Simulation summary

According to r2SCAN+rVV10, a single Sn adatom on Pt(111) (remark: the program warned about an electronic state) has a dTS(ad–Pt), shortest, lowest-barrier hop of 2.57 Å, a zTS − z_top(clean) for the lowest-barrier hop of 2.13 Å, a Bader charge at the saddle point of the lowest-barrier hop of 0.82 e and an absolute value of the Hirshfeld-projected spin moment on the adatom, easiest-hop TS of 0.00 μ_B. According to r2SCAN+rVV10, a free-standing (111) slab of polar orthorhombic (Pca21) HfO₂ with 10 cation layers (polar axis c, with 4 H2O taken up on each face and 1 × (H⁺ taken off on the positive face and H⁺ added on the negative face) per 45 Å² cell) (remark: not checked against measurements; some molecules are loosely bound and turn easily; sensitive to the arrangement of H; the k-mesh can miss a band edge) has an ionisation energy EI on the P+ side of 6.16 eV and an ionization energy of the negative polar surface of 4.83 eV. According to r²SCAN, Sn_In substitutional defect at a 90° Shockley partial with In core in InP (space group F4̄3m, #216) (Burgers vector 1/6⟨112⟩, line along ⟨110⟩, glide plane (111), core structure: glide set, with the double-period reconstruction, one defect per 16.7 Å of line) has a dNN(Sn), bulk, q = +1 of 2.54 Å and a Löwdin partial charge of Sn in the bulk for the +1 charge state of 0.59 e. According to HSE06//r2SCAN+rVV10, the removal of one surface atom as GeH3(g) on Ge(111) bearing one H per top Ge atom, following adsorption of 6.4 H per nm² (1.25 nm² cell) (remark: not checked against measurements; a rebuilt layer, which a real surface needn't reach; an upper bound) has a ΔE_rem (minimum over sites found, any ligands supplied by the surface) of 3.08 eV. At the r²SCAN level, an O atom (bonded to 3 In; 3.03 Å from the defect) at an O vacancy holding one H (charge +1; as H on metal; the missing O was bonded to 3 In and 1 Zn; nearest metals In at 2.1 Å, Zn at 2.4 Å, In at 2.6 Å, In at 2.7 Å and In at 3.0 Å) in amorphous In-Zn mixed oxide with a molar In-to-Zn ratio of 2:1 (remark: such values missed their lab check; a learned potential made the glass; includes a lasting rearrangement of the glass) shows an oxygen-17 quadrupolar coupling C_Q of 5.50 MHz and a ηQ of 0.16. According to ωB97M-V/SMD//B3LYP-D4, the aqueous cleavage of the Si-O bond of Si(OSiH3)2F-OSiH3 (a cluster model of SiO2) by water (helped by acetic acid) (3 further explicit waters, etchant at 1 mol/L, associative path) (remark: this method missed its lab check) has a gas-phase electronic component of the free-energy barrier at 25 °C of 17.7 kJ/mol, a continuum solvation contribution to the Gibbs energy of activation at 25 °C of -15.9 kJ/mol, a ΔZPVE term in ΔG‡ (25 °C) of -1.5 kJ/mol, a ΔH_therm contribution to ΔG‡(25 °C) of -3.7 kJ/mol and an entropy term (-TΔS) of the free energy barrier at 25 °C of 67.9 kJ/mol. At the ωB97X-D3(BJ) level, the transition state for the oxidative addition reaction Pt(CH₃)₂(CO)₂ + HI → PtH(CH₃)₂I(CO)₂ in the gas phase (singlet path) shows an interatomic distance R(I-H) of the cleaving bond of 1.89 Å, a Mayer bond order of the breaking I–H bond of 0.56, an interatomic distance R(Pt-I) of the incipient bond of 2.87 Å, a Mayer bond order between the bond-forming Pt and I atoms of 0.33, an interatomic distance R(Pt-H) of the incipient bond of 1.70 Å and a Mayer bond order between the bond-forming Pt and H atoms of 0.40. At the optB88-vdW//rev-vdW-DF2 level, O–H bond scission in adsorbed OH on Ir(211) with an O precoverage of 9.1 × 10^14 cm⁻² (1.09 nm² cell) (remark: the same calculation in rev-vdW-DF2 missed its lab check on clean surfaces' barriers; the layer rearranges into a higher form than its reference, and a lower one may exist; the layer has a lower arrangement that the search missed; the search may have missed a lower arrangement of the layer) shows an activation barrier relative to the adsorbed reactant of 1.35 eV.